Simulation summary

With r2SCAN, we obtain for Sc₂Ti₂O₇ (#12) (+1.5% biaxial strain in the (010) plane) a m_e* of 3.42 mₑ.
With PBE, we obtain for an isolated sheet of NbW₂S₅Se (remark: doubtful) a workfunction of 5.59 eV.